First-principles data

Formula, Symmetry, Case, Theory, Remark, Result
SnCuO2, P4mm, "sheet, 1 layer", PBE+D3(BJ), doubtful, "near-Fermi-level density of states (DOS, window half-width ≈ 0.2 eV) 0.253 states/eV per atom"
W2Mo intermetallic, Fmmm, "(001)-oriented surface, 20.0 Å thick layer", LDA, -, "near-Fermi-level density of states (DOS, window half-width ≈ 0.2 eV) 0.619 states/eV per atom"
RuRh, R-3m, -, revPBE, -, "near-Fermi-level density of states (DOS, window half-width ≈ 0.2 eV) 0.990 states/eV per atom; avg. Fermi velocity vF 6.243 10⁵ m/s"
ordered Hf0.5Ti0.5Si, Pmc21, "(010)-oriented surface, 10.3 Å thick layer", r²SCAN+D3(BJ)-ATM+SOC, -, "near-Fermi-level density of states (DOS, window half-width ≈ 0.2 eV) 0.643 states/eV per atom"
Sr2VO4, -, "(001) film, about 13 Å thick, with Ba for the outermost Sr", r2SCAN, -, "near-Fermi-level density of states (DOS, window half-width ≈ 0.2 eV) 0.280 states/eV per atom; spin polarization ratio near the Fermi energy 95.31 %; highest spin moment of any atom 0.783 μB"
CoRu intermetallic, R-3m, "(11-20)-oriented surface, 6.4 Å thick layer", r2SCAN, -, "near-Fermi-level density of states (DOS, window half-width ≈ 0.2 eV) 1.162 states/eV per atom; spin polarization ratio near the Fermi energy -17.15 %; highest spin moment of any atom 1.925 μB"
titanium gallium antimonide TiGaSb, Fdd2, -, PBE, -, "near-Fermi-level density of states (DOS, window half-width ≈ 0.2 eV) 0.386 states/eV per atom"
Pd2BiSb, P-6m2, -, r²SCAN+rVV10, -, "near-Fermi-level density of states (DOS, window half-width ≈ 0.2 eV) 0.466 states/eV per atom; avg. Fermi velocity vF 8.159 10⁵ m/s"
AsNiSe, P213, "(001)-oriented surface, 8.8 Å thick layer", r2SCAN, -, "near-Fermi-level density of states (DOS, window half-width ≈ 0.2 eV) 0.468 states/eV per atom"
As, Cmce, "sheet, 2 layers", PBE+D3(BJ), doubtful, "near-Fermi-level density of states (DOS, window half-width ≈ 0.2 eV) 0.043 states/eV per atom"
HfZrSe2Te2, C2/m, "sheet, 1 layer", LDA, doubtful, "near-Fermi-level density of states (DOS, window half-width ≈ 0.2 eV) 0.198 states/eV per atom"
Nb2RhGa intermetallic, Pmmm, "(110)-oriented surface, 9.3 Å thick layer", PBEsol, -, "near-Fermi-level density of states (DOS, window half-width ≈ 0.2 eV) 0.701 states/eV per atom"
titanium iridium oxide TiIrO4, Cmmm, "(100)-oriented surface, 12.8 Å thick layer", vdW-DF-cx, -, "near-Fermi-level density of states (DOS, window half-width ≈ 0.2 eV) 0.460 states/eV per atom"
AlB2Fe2 MAB phase, -, "(100)-oriented surface, 4.3 Å thick layer", PBEsol, -, "near-Fermi-level density of states (DOS, window half-width ≈ 0.2 eV) 0.884 states/eV per atom; spin polarization ratio near the Fermi energy -33.53 %; highest spin moment of any atom 1.190 μB"
tantalum vanadium tungsten silicide TaVWSi6, I4mm, -, PBEsol, -, "near-Fermi-level density of states (DOS, window half-width ≈ 0.2 eV) 0.268 states/eV per atom"
WPt3, I4/mmm, -, PBE, -, "near-Fermi-level density of states (DOS, window half-width ≈ 0.2 eV) 0.716 states/eV per atom; avg. Fermi velocity vF 4.107 10⁵ m/s"
nickel (Ni), -, "thin (111)-oriented layer, approx. thickness 10 Å, Fe instead of the outermost Ni", PBE, -, "near-Fermi-level density of states (DOS, window half-width ≈ 0.2 eV) 1.399 states/eV per atom; spin polarization ratio near the Fermi energy -67.82 %; highest spin moment of any atom 2.559 μB"
TiWC, P3m1, "(11-20) surface, 6.0 Å film", PBE, -, "near-Fermi-level density of states (DOS, window half-width ≈ 0.2 eV) 0.913 states/eV per atom"
Rb3Bi intermetallic, P63/mmc, -, PBE, doubtful, "near-Fermi-level density of states (DOS, window half-width ≈ 0.2 eV) 0.082 states/eV per atom"
IrPtGe2, Pmn21, "(100) surface, 9.1 Å film", r2SCAN, -, "near-Fermi-level density of states (DOS, window half-width ≈ 0.2 eV) 0.455 states/eV per atom"
MoRu, P-6m2, "(11-20) surface, 8.2 Å film", PBEsol, -, "near-Fermi-level density of states (DOS, window half-width ≈ 0.2 eV) 0.977 states/eV per atom"
titanium palladium silicide TiPdSi2, Pmc21, "(010)-oriented surface, 14.3 Å thick layer", r2SCAN, -, "near-Fermi-level density of states (DOS, window half-width ≈ 0.2 eV) 0.531 states/eV per atom"
hcp copper, P63/mmc, "(0001)-oriented surface, 4.1 Å thick layer", MS2, -, "near-Fermi-level density of states (DOS, window half-width ≈ 0.2 eV) 0.347 states/eV per atom"
platinum nickel silicide PtNiSi2, Pmn21, -, PBE, -, "near-Fermi-level density of states (DOS, window half-width ≈ 0.2 eV) 0.290 states/eV per atom"